Simulation summary

[rev-vdW-DF2] AlH(N(CH3)2)2 adsorbed on Al-terminated Al3Ti(110): shortest Al-Al bond length at the adsorbate/surface interface = 2.61 Å, nearest-neighbour Al_ads–Ti_surf distance = 2.68 Å, nearest-neighbour N_ads–Al_surf distance = 2.10 Å, nearest-neighbour H_ads–Al_surf distance = 1.77 Å, longest Al-N bond length in the adsorbate = 1.97 Å, intramolecular C–N bond length of the adsorbed species = 1.48 Å
[ωB97X-D3(BJ)] gaseous Y(SiH3)3, name: tris(silyl)yttrium: Hirshfeld charge q(Y) = 0.77 e, Hirshfeld charge on each silyl ligand = -0.26 e
[r2SCAN] InGaZnO4 (amorphous, quench rate = 3 K/ps), 11 non-hydroxyl O atoms (those within 4 Å of the defect) at interstitial H (charge -1; as a hydroxyl; nearest metals Ga at 2.4 Å, Ga at 2.5 Å, Zn at 2.5 Å, Ga at 2.8 Å and In at 2.8 Å) (remark: not checked against measurements; a learned potential made the glass; the structure isn't a minimum in HSE06; metals trap two of the electrons, and in HSE06 such forms are almost never as stable as charge +1; includes a lasting rearrangement of the glass; without the cell's charged background, about 0.2 eV higher per unit of positive charge): mean initial-state ΔE_B(O 1s) relative to the same atoms with no defect = -0.12 eV
[r²SCAN+rVV10] a free-standing (011) film of 12 cation layers cut from non-polar orthorhombic (Pbcn) HfO2, indexed on a 4.9 × 5.7 × 5.2 Å cell, bare (remark: not checked against measurements): diagonal component of the surface stress tensor along the 4.90 Å cell edge (tension positive) = -2.58 N/m, surface stress f_⊥ (perpendicular to the 4.90 Å cell edge, positive for tension) = -0.89 N/m, surface shear stress magnitude along the 4.90 Å cell vector = 0.01 N/m
[r2SCAN] three-Ga-backed As dangling-bond trap near the HfO2-on-GaAs(110) interface, 1.2 Å into the GaAs from interface 2, the lower (110) face of GaAs against HfO2, total charge +1, reaction: As-H + H in a bond of the channel → bare As + H2 (remark: one path at one site in one model; the bonds that change differ from those named; the H2 is bound to the site; a lower spin state wasn't relaxed; not checked against measurements): initial state energy (E_IS) with respect to the isolated neutral DB, gaseous H2 and a hole at the GaAs valence band edge = -0.88 eV, transition state energy (E_TS) with respect to the isolated neutral DB, gaseous H2 and a hole at the GaAs valence band edge = 0.79 eV
[transition-state theory on HSE06-D3(BJ)//r²SCAN+rVV10] amorphous SiO2 surface with an OH density of 4.1 nm⁻², reaction O-H* + Ru(tmm)(CO)3 → O-Ru(CO)3(tmm·H)* (Ru(tmm)(CO)3 = tricarbonyl(trimethylenemethane)ruthenium) at a full inhibitor layer of (3-aminopropyl)triethoxysilane (bound by APTES + H* → SiC7H18NO2* + C2H6O; 1.4 per nm²), 1.45 nm² slab cell, gas phase at 10 Pa (remark: not checked against measurements; an unconfirmed saddle; one patch of a glass that a learned potential made; the product can fall back, so it assumes a further step that takes 1 s; the slab has a lower form; with estimated vibrations): log10(net TOF / s⁻¹) at 150 °C, without competing reactions = -19.8, log10(net TOF / s⁻¹) at 250 °C, without competing reactions = -18.7, log10(net TOF / s⁻¹) at 350 °C, without competing reactions = -18.0
[r2SCAN] MoSi2 [I4/mmm], Au migration by the interstitial mechanism: local magnetic moment on Au in the transition state = 0.0 μB, transition-state relaxation volume = 28.3 Å³, shortest Au-Si interatomic distance at the saddle point = 2.21 Å, shortest Au-Mo interatomic distance at the saddle point = 2.60 Å
[r²SCAN+rVV10] one In atom on free-standing monolayer 1H-MoS2 with a vacancy of one Mo and all its six S neighbours (remark: this method missed its lab check; the empty opening is metastable): binding energy at the global-minimum site with respect to the free atom, positive if bound = 6.34 eV, E_f at the lowest-energy site (μ_In = bulk In) = -3.69 eV, ΔE at the most stable site, relative to an adatom on the defect-free sheet = -4.94 eV
[HSE06 on r²SCAN geometries] amorphous indium-zinc oxide (1:2 In:Zn), In atom (bonded to 5 O; to 6 O without the defect; 3.66 Å from the defect) at an O vacancy holding two H (charge +2; as one H on metal and a hydroxyl; the missing O was bonded to 2 In and 2 Zn; nearest metals Zn at 1.9 Å, In at 2.0 Å, In at 2.3 Å, Zn at 3.0 Å and Zn at 3.5 Å) (remark: such values missed their lab check, which had only other elements; a learned potential made the glass): QCC C_Q for In-115 = 373 MHz
[scalar-relativistic Hartree-Fock] isolated system of one neutral niobium atom and one neutral cesium atom, lowest-energy state found, separate α and β spatial orbitals (remark: unlike r2SCAN's): number of excess majority-spin electrons at a distance of 0.4 Å = 2, number of excess majority-spin electrons at a distance of 0.6 Å = 2, number of excess majority-spin electrons at a distance of 2 Å = 6
[r²SCAN+rVV10] wurtzite MgSe, 180° domain wall, (10-10) wall plane, IDB* zigzag inversion domain boundary, +3% biaxial strain perpendicular to the c axis: average length of the bonds formed by Mg within a ferroelectric domain = 2.597 Å, avg. Mg bond length, DW region = 2.597 Å, average bond distance around Mg in the transition state of domain-wall migration = 2.642 Å
[LAK on r²SCAN geometries] amorphous mixed oxide of indium, gallium and zinc in the atomic proportions 10:1:1, Ga atom (bonded to 5 O at 1.89 to 2.04 Å), defect-free, melt-quenched sample 3 (remark: such values missed their lab check; a learned potential made the glass): gallium-71 quadrupolar coupling C_Q = -9.1 MHz
[RPBE on rescaled rev-vdW-DF2 geometries] single substitutional Sb impurity in the surface plane of W(110) (remark: the same calculation in rev-vdW-DF2 missed its lab check on pure metals): E_form(Sb_W) with respect to SbH3(g) − 3/2 H2(g) and solid W = -2.30 eV, energy of the impurity at this site relative to the same kind of site 4.4 Å deep (negative means more stable here) = -3.50 eV
[DD-RSH-CAM] ordered In0.75Al0.25As [#215], W on the In site, ordered alloy (remark: spin-orbit coupling matters here, and is left out; less sure for a partly filled d or f shell): (+/0) thermodynamic transition level above the valence band edge = 1.06 eV, donor ionization energy (+/0) = 0.09 eV
[r²SCAN+rVV10] bare Ru(0001) slab, reaction [C4H7O2]* + HfCl4 → Cl* + [C4H7O2]HfCl3* at a full inhibitor layer of butanoic acid (bound by nPrCOOH → C4H7O2* + ½ H2; 6.3 per nm²), 1.57 nm² supercell (remark: not checked against measurements; from a constrained structure, not a true saddle): transition-state energy relative to the separated reactants = 3.61 eV, activation barrier from the adsorbed state = 3.96 eV
[r2SCAN] amorphous gallium-zinc oxide (5:1 Ga:Zn), Ga atom (neighbours O at 1.82, 1.87, 1.92 and 1.98 Å; nearest metal Ga at 2.84 Å; 1.67 Å from the defect) at an O vacancy (charge +1; the missing O was bonded to 3 Ga; nearest metals Ga at 1.7 Å, Ga at 1.7 Å, Ga at 1.9 Å, Ga at 3.2 Å and Zn at 3.3 Å) (remark: not checked against measurements; a learned potential made the glass; this method's Ga and In couplings were 30 to 70% too small in two measured radicals; the isotropic part lacks core polarization; this form is never the stable one in HSE06): ⁶⁹Ga Fermi-contact hyperfine constant = 602 MHz, principal value of A(⁶⁹Ga) with the smallest magnitude = 575 MHz, ⁶⁹Ga hyperfine coupling A_yy (intermediate-magnitude principal value) = 577 MHz, largest-magnitude principal value of the ⁶⁹Ga hyperfine tensor = 654 MHz
[ωB97M-V//ωB97X-D3(BJ)] the gas-phase dissociation InH(NH2) → InH + NH2 (remark: not checked against measurements): dissociation energy at 0 K = 1.65 eV
[ωB97M-V//ωB97X-D3(BJ)] gaseous MoF2Cl3, name: trichlorodifluoromolybdenum: Mo 4d character of the orbital vacated on vertical ionization = 55 %, Cl 3p character of the orbital vacated on vertical ionization = 40 %, rms radius of the hole orbital for vertical ionization = 1.7 Å
[rev-vdW-DF2] reaction 2 Sc(MeCp)3(g) + Al(N(CH3)2)3(g) → Sc2Al(s) + 6 cyclo[C(CH2)CHCHCHCH](g) + 3/2 C2H2(g) + 3 HCN(g) + 9 H2(g) (remark: this method missed its lab check, putting depositions too far uphill): ΔE_rxn (electronic) = 24.96 eV, free energy change of the reaction at 200 °C, 1 bar of each gas = 11.05 eV, free energy change of the reaction at 300 °C, 1 bar of each gas = 8.70 eV, free energy change of the reaction at 400 °C, 1 bar of each gas = 6.33 eV
[r²SCAN+rVV10] carbon-doped oxide (SiCOH) with one CH3 for every three Si (amorphous Si30C10O55H30 model), one Xe atom, transition state at a single cell's bottleneck: centre to nearest atom of the empty glass 1.5 Å, shortest guest–glass separation Xe···H 2.81 Å (remark: the glass is a bond-switching model): largest harmonic wavenumber of the guest species with the host immobilized = 100 cm⁻¹, 2nd highest harmonic frequency of the guest (host atoms fixed) = 80 cm⁻¹
[collision-limit rate theory on PW6B95-D3(BJ)//ωB97X-D3(BJ)] the gas-phase protolysis CuI + N2H4 → Cu(NH2NH) + HI (remark: the same calculation in ωB97M-V missed its lab check on rates; no saddle was found, and the real rate may be far lower; the pair may be trapped as a complex): upper-bound log₁₀[k_∞(100 °C)/(cm³ molec⁻¹ s⁻¹)] = -35.3, upper-bound log₁₀[k_∞(200 °C)/(cm³ molec⁻¹ s⁻¹)] = -29.7, upper-bound log₁₀[k_∞(300 °C)/(cm³ molec⁻¹ s⁻¹)] = -26.0, upper-bound log₁₀[k_∞(400 °C)/(cm³ molec⁻¹ s⁻¹)] = -23.5
[r²SCAN+SOC + Boltzmann transport with a constant relaxation time] Pd5La3Si [#74], r²SCAN meta-GGA geometry, axes labelled b, c, a from longest to shortest (remark: the same calculation in r2SCAN missed its lab check on Hall coefficients for a constant mean free path): ordinary Hall coefficient R_0 at 295 K in a weak field parallel to a (negative for electron-like carriers) = -14.5 ×10⁻¹⁰ m³/C, ordinary Hall coefficient for B ∥ b and ω_cτ ≪ 1 at 295 K (R_H < 0 for electrons) = -6.04 ×10⁻¹⁰ m³/C, ordinary part of the weak-field Hall coefficient at 295 K for H//c (R_H < 0 if electron-like) = -9.52 ×10⁻¹⁰ m³/C, directional mean of the ordinary Hall coefficient for ω_cτ ≪ 1 at 295 K (R_H < 0 for electrons) = -10.0 ×10⁻¹⁰ m³/C
[r²SCAN+rVV10] short-circuited Al(111)/wurtzite Al0.67Sc0.33N(0001)/Al(111) capacitor, 8 cation planes thick, ordered alloy with zigzag chains of the rarer cation, fcc Al strained to fit the film, abrupt single-domain model, with 1/3 N removed for each outermost cation at its top interface, polarized toward the top interface, at the interface that the polarization points away from (remark: not checked against measurements; an electrode reconstructed): number of contacts per unit area between film N and electrode Al atoms = 10.9 per nm², d_min(N_film–Al_electrode) = 1.93 Å, average length of interfacial contacts between N atoms of the film and Al atoms of the electrode = 1.95 Å, number of contacts per unit area between film Sc and electrode Al atoms = 14.5 per nm², d_min(Sc_film–Al_electrode) = 2.95 Å, average length of interfacial contacts between Sc atoms of the film and Al atoms of the electrode = 3.24 Å
[ωB97M(2)//PBE0-D3(BJ)] gas-phase reaction GeH2(NH3) → GeH2 + NH3 (remark: not checked against measurements): BDE at 298 K = 93.1 kJ/mol
[harmonic transition-state theory on RPBE//rev-vdW-DF2] elementary step CH3CCHCCH3* → CH3CCHCCH2* + H* on the Al-terminated (001) surface of θ-phase CuAl2 at a preadsorbed O coverage of 10.9 nm⁻², surface cell area 1.46 nm² (remark: the surface itself rearranges; the layer has a lower arrangement that the search missed; the barrier may be too high, as the path starts above the reactants' lowest state; the layer rearranges into a higher form than its reference, and a lower one may exist; may include a further rebuilding of the surface): log10 k_fwd (s⁻¹) at 200 °C = -11.4, log10 k_fwd (s⁻¹) at 300 °C = -7.2, log10 k_fwd (s⁻¹) at 400 °C = -4.3
[r2SCAN] amorphous In-Zn oxide (In:Zn = 1:1), O atom (bonded to 1 In and 3 Zn; 3.27 Å from the defect) at an O vacancy (charge +2; the missing O was bonded to 2 In and 2 Zn; nearest metals Zn at 2.1 Å, In at 2.3 Å, In at 2.5 Å, Zn at 3.0 Å and Zn at 3.1 Å) (remark: not checked against measurements; a learned potential made the glass; without the cell's charged background, about 0.2 eV higher per unit of positive charge; with the core hole its sign may differ): ΔE_B(O 1s, initial state) with respect to the pristine-film O average = -0.05 eV, defect-induced initial-state shift in the O 1s binding energy of the same atom = -0.13 eV
[transition-state theory on rev-vdW-DF2//r²SCAN+rVV10 (no better than guessing on published processes)] bare Mo(110) surface relative to amorphous SiO2 with 4.1 OH nm⁻², initial uptake of MoCl5 after the inhibitor butanal (100 Pa; a layer with a one-molecule gap in each cell wherever it stays), precursor gas at 10 Pa (remark: this method missed its lab check on sticking probabilities; first steps on ideal surfaces, not a film's selectivity; one patch of a glass that a learned potential made; the limits are for a further step that takes 1 s or no time; the slab has a lower form; this approach missed its lab check on selectivity; uptake on Mo(110) is rough; uptake on SiO2 may be too low): lower bound on log10(r_uptake on Mo(110) / r_uptake on SiO2) at 250 °C = -3.7, lower bound on log10(r_uptake on Mo(110) / r_uptake on SiO2) at 400 °C = -2.9, lower bound on log10(r_uptake on Mo(110) / r_uptake on SiO2) at 550 °C = -3.6, log10(uptake rate on Mo(110) / uptake rate on SiO2) at 250 °C, upper limit = 2.0, log10(uptake rate on Mo(110) / uptake rate on SiO2) at 400 °C, upper limit = 2.5, log10(uptake rate on Mo(110) / uptake rate on SiO2) at 550 °C, upper limit = 2.6
[ωB97M-V/SMD//B3LYP-D4 with 12 explicit outer waters plus a DLPNO-CCSD(T) correction found without them] reversible dissociation of C5H9NO4(aq) to C5H8NO4⁻(aq) and H⁺(aq), ligand, in any protonation state: L-glutamate (remark: the method's mean absolute error on like measurements is 1.0 log units): pKa value at 25 °C = 4.2
[PBE0-D3(BJ) on r²SCAN+rVV10 geometries] non-crystalline Ga2O3, one H2O molecule, most stable site in a single supercell, center 2.24 Å from the nearest unperturbed host atom, shortest guest–host distance d(H–O) = 1.45 Å (remark: not checked against measurements; a learned potential made the glass; bonds of the glass change; for the intact gas, which may also react with the glass; a lower site may be missing): solution energy (relative to the free gas, negative if bound) = -0.47 eV
[LDA] polar orthorhombic (Pca21) Hf0.5Zr0.5O2, (011) film at 0% biaxial strain, one quasi-random Hf16Zr16O64 cell, single domain, axis 1 the long one and 3 along the polarization as counted from fluorite (remark: not checked against measurements): d33,eff of a clamped film along the film normal = -1.74 pm/V
[HISS] diamond-cubic Ge [Fd-3m], N on Ge's site next to a vacancy of Ge, net spin 1 μB at charge 0 and 0 μB at charge -1 (remark: the spin is unsure; a lower electronic state was found; such barriers missed their lab check, and real ones can be far lower): Marcus activation energy for electron capture by the defect in charge state 0 = 0.20 eV, Marcus activation energy for hole capture by the defect in charge state -1 = 0.03 eV
[ωB97M-V/C-PCM//B3LYP-D4] OH⁻-induced splitting of GeH2(SiH3)-SiH3 (SiGe model cluster) at its Ge–Si bond under aqueous conditions, direct mechanism with no adduct intermediate, 3 additional explicit waters, etchant concentration 1 mol/L (remark: this method missed its lab check; no saddle was found, so a constrained structure stands in for it): Gibbs free energy of the first transition state (Ge–O formation, Ge–Si cleavage and H transfer) relative to the separated reactants at 25 °C = 116.8 kJ/mol